Calculated properties

Task: estimate the r2SCAN meta-GGA result for NiAl2B2 in P4/mbm (remark: doubtful).
Answer: single-crystal elastic constant C33 349.8 GPa

Task: estimate the DFT (PBEsol) result for Al₄Ir₂Fe in I4/mmm.
Answer: single-crystal elastic constant C33 323.2 GPa, single-crystal elastic constant C44 115.1 GPa, polycrystalline Poisson's ratio ν (Hill average) 0.265, speed of sound (longitudinal, polycrystalline) 6.000 km/s, vt (polycrystal) 3.395 km/s and ΘD (elastic) 463.5 K

Q: What does r2SCAN meta-GGA give for cadmium metatantalate in P4₂/mnm?
A: The single-crystal elastic constant C33 is 380.8 GPa, the single-crystal elastic constant C44 is 59.60 GPa, the polycrystalline Poisson's ratio ν (Hill average) is 0.330, the speed of sound (longitudinal, polycrystalline) is 6.068 km/s, the vt (polycrystal) is 3.054 km/s and the ΘD (elastic) is 439.5 K.

Task: estimate the DFT-LDA result for MnTiSe₈ in P422.
Answer: single-crystal elastic constant C33 131.7 GPa, single-crystal elastic constant C44 15.84 GPa, polycrystalline Poisson's ratio ν (Hill average) 0.271, speed of sound (longitudinal, polycrystalline) 4.110 km/s, vt (polycrystal) 2.302 km/s and ΘD (elastic) 280.2 K

Q: What does r2SCAN meta-GGA give for Al₃Pt₂Nb in P4/mmm?
A: The single-crystal elastic constant C33 is 225.2 GPa, the single-crystal elastic constant C44 is 95.29 GPa, the polycrystalline Poisson's ratio ν (Hill average) is 0.359, the speed of sound (longitudinal, polycrystalline) is 5.020 km/s, the vt (polycrystal) is 2.357 km/s and the ΘD (elastic) is 319.4 K.

Task: estimate the DFT (PBEsol) result for cesium hydrogen fluoride in P6₃/mmc.
Answer: single-crystal elastic constant C33 27.34 GPa, single-crystal elastic constant C44 0.90 GPa and polycrystalline Poisson's ratio ν (Hill average) 0.430

Q: What does DFT (PBEsol) give for Li₂CsCl₃ in P-4m2 (with the lattice vectors of CsLi₂Br₃)?
A: The single-crystal elastic constant C33 is 17.36 GPa, the single-crystal elastic constant C44 is 6.56 GPa, the polycrystalline Poisson's ratio ν (Hill average) is 0.213, the speed of sound (longitudinal, polycrystalline) is 2.775 km/s, the vt (polycrystal) is 1.676 km/s and the ΘD (elastic) is 179.6 K.

Q: What does r2SCAN meta-GGA give for HgGeTeO₆ in P312?
A: The single-crystal elastic constant C33 is 141.7 GPa, the single-crystal elastic constant C44 is 18.24 GPa, the polycrystalline Poisson's ratio ν (Hill average) is 0.362, the speed of sound (longitudinal, polycrystalline) is 5.038 km/s, the vt (polycrystal) is 2.341 km/s and the ΘD (elastic) is 338.8 K.